Calculated properties

Q: What does PBEsol ΔSCF on r²SCAN+rVV10 geometries give for a C atom (in C2F3O2; bonded to 2 O and C) of reacted CF3COOH (split into C2F3O2 (on Si) and H (on O)) on dried amorphous SiO2, with strained, exposed Si and 1.4 free OH per nm² (coverage 0.69 per nm²) (remark: its lab check passed, but had no case like this; one small patch, and a learned potential made the glass; the surface is metastable, as it has a lower form; other products may be lower; less sure, as electrons probably drifted into a level that the hole pulls down)?
A: The C 1s BE (vs. E_vac of the adsorbate-free surface, one-point calibration to experiment) is 295.52 eV.

Q: What does rev-vdW-DF2 give for Al(CH3)2BrCl adsorbed on Al-terminated Al3Ti(110)?
A: The q_Bader(ads) is -0.90 e, the Δφ on adsorption at 1.4 nm² per adsorbate is 0.25 eV and the highest harmonic vibrational frequency of the adsorbate is 3014 cm-1.

Q: What does DD-r²SCAN give for a defect pair of a Zn-on-Ga antisite and a Sn dopant on a Ga site in InGaZnO4 (space group P2/m, No. 10) (with its cations ordered, in its lowest form at each charge) (remark: the supercell may bias an open shell's anisotropy; not checked against measurements)?
A: The linear strain dependence of the formation energy under in-plane biaxial tension on (001), defect charge +1, Fermi level pinned at the valence band edge is -44 meV/% and the strain derivative of the defect formation energy under uniaxial tension along [100], charge state +1, Fermi level at the VBM is -6 meV/%.

Q: What does ωB97M-V//r²SCAN+rVV10 give for the reaction [C2H5O]* + HfI4 → I* + [C2H5O]HfI3 at a full inhibitor layer of ethanol (bound by EtOH + OH* → C2H5O* + H2O; 5.9 per nm²), less one molecule per cell, on amorphous HfO2 surface bearing 6.7 OH groups per nm² (1.19 nm² cell) (remark: not checked against measurements; one patch of a glass that a learned potential made)?
A: The overall reaction energy, separated reactants to separated products is -0.63 eV.